Calculated properties

At the DFT (LDA) level, Cu$_{2}$Ta (Fmmm, No. 69) shows a formation energy from the elements of 0.1 eV per atom.